clean rutile TiO2(110), ordered monolayer of the thiol C11H22S (R-SH → RS* + H*, R = undec-10-enyl, H* on a surface anion), 5.23 × 10¹⁴ molecules/cm², 2 per cell by rev-vdW-DF2 (remark: sensitive to the slab's thickness; not every molecule is bonded to the surface; protons moved, so the layer isn't quite the equation's product) -> number of gauche bonds in the tails 0 per cell, mean number of bonds to the surface 0.5 per molecule, bond length from the molecule's S to the surface's Ti 2.39 Å